Within DFT (r2SCAN), interstitial La in a-SiCN:H with 21 at.% H (charge state q = +2, lowest-energy site per supercell, averaged over supercells) (remark: the glass is a bond-switching model; the guest binds to a flaw of the glass in some cells; charge or spin leaves the guest in some cells) is found to have an atoms-in-molecules (AIM) charge on La of 1.99 e and a net spin moment of 1 μ_B. A recoil event initiated on the nitrogen sublattice of GaN (space group P63mc, #186) (hexagonal wurtzite lattice, struck atom bound to 4 gallium atoms, cell of 192 atoms at 0 K, knocked in the [0.19 0.81 -1 0.17] direction, 14° from heading straight for a bonded atom, initial line of flight missing the gallium atom 1.9 Å ahead by 0.5 Å) was studied in r²SCAN molecular dynamics (remark: not checked against measurements), where its minimum recoil energy to leave any persistent lattice defect equals 19.7 eV. Within hybrid DFT (HSE06), S incorporated on the O sublattice next to Be incorporated on the Ga sublattice (SO–BeGa) in β-Ga2O3 (space group C2/m, #12) (ground-state configuration in each charge state) (remark: not checked against measurements) is found to have a relaxation volume ΔV_rel of the +3 charge state, Fermi energy at the valence band edge of 10.2 Å3, a V_rel (q = +3, E_F = CBM) of 32.5 Å3, a slope of defect formation energy vs. (001) biaxial tensile strain, charge state +3, Fermi level at VBM of 41 meV/% and a formation energy strain slope, uniaxial tension ∥ [100], q = +3, E_F − E_VBM = 0 of 106 meV/%. Within RPBE on rescaled r²SCAN geometries, a C interstitial defect (C_i) in MoP (space group P-6m2, #187) (CH4/H2 atmosphere at 1 bar per gas, in the absence of compound formation) (remark: not checked against measurements) is found to have a log₁₀ c_eq (dissolved C atoms per host atom, T = 100 °C) of -59.1, a log₁₀ c_eq (dissolved C atoms per host atom, T = 400 °C) of -30.5 and a log₁₀ c_eq (dissolved C atoms per host atom, T = 800 °C) of -16.9. Within r²SCAN + T-matrix and Boltzmann transport, a Mn interstitial defect (Mn_i) in zinc-blende GaAs (1 × 10^20 defects per cm^3, each with charge +2 and 5 unpaired electrons, no phonon scattering by free carriers) (remark: this method missed its lab check on dopants that give free carriers; the defect's scattering is probably a little low; leaves out scattering by the defect's spin or reorientation) is found to have an average rate of phonon scattering by defects at 0.5 THz from bond-stiffness changes alone of 0.0039 ns⁻¹, an average rate of phonon scattering by defects at 1 THz from bond-stiffness changes alone of 0.083 ns⁻¹, an average rate of phonon scattering by defects at 1.5 THz from bond-stiffness changes alone of 0.95 ns⁻¹, an average rate of phonon scattering by defects at 2 THz from bond-stiffness changes alone of 19 ns⁻¹, an average rate of phonon scattering by defects at 3 THz from bond-stiffness changes alone of 32 ns⁻¹ and an average rate of phonon scattering by defects at 4 THz from bond-stiffness changes alone of 53 ns⁻¹. Within DFT (r2SCAN), an O atom (bonded to 2 In and 1 Zn; 3.45 Å from the defect) at interstitial H (charge +1; as a hydroxyl; nearest metals In at 2.6 Å, Ga at 2.6 Å, In at 2.7 Å, In at 3.1 Å and In at 3.2 Å) in amorphous phase of In-Ga-Zn-O with 2:1:3 cation stoichiometry (remark: such values missed their lab check; a learned potential made the glass; includes a lasting rearrangement of the glass) is found to have a ¹⁷O QCC (C_Q) of 5.61 MHz and a quadrupole asymmetry parameter η of 0.28. 2-atom W cluster on Cl-covered Si(100)-(2×1), each dimer atom bearing one Cl (most stable structure found, including reactions with the surface) was studied in DFT (PBEsol) (remark: the same calculation in r2SCAN+rVV10 missed its lab check; an atom lies within the surface; includes the cost of raising sunken adatoms to the surface; it reacts with the surface, and a lower structure may well be missing), where its E_b/n relative to isolated adatoms (positive = attractive) equals 0.50 eV. Within r²SCAN+rVV10 with HSE06 band edges + a hydrogenic model with r²SCAN's band mass, N on Se's site in rhombohedral Bi2Se3 (space group R-3m) (on the 6c site with 3 Bi neighbours at a mean 2.85 Å, in the growth that favours it most, with chemical potentials relative to the elements of -1.03 eV for N and -0.73 eV for Se) (remark: not checked against measurements) is found to have a defect formation energy of the 0 charge state for E_F at the valence band edge of 3.56 eV.